With ωB97M-V//ωB97X-D3(BJ), we obtain for gaseous SiF4(thf) (name: tetrafluoro(tetrahydrofuran)silicon) (remark: the ion is at best metastable) a proportion of Si 3s character in the extra electron's orbital at the fragmented anion geometry of 36 %, a proportion of Si 3p character in the extra electron's orbital at the fragmented anion geometry of 30 %, a proportion of F 2p character in the extra electron's orbital at the fragmented anion geometry of 22 %, a fraction of the fragmented anion's excess-electron orbital lying outside the occupied free-atom shells of 10 % and a r_rms of the excess-electron orbital (fragmented anion) of 1.7 angstrom.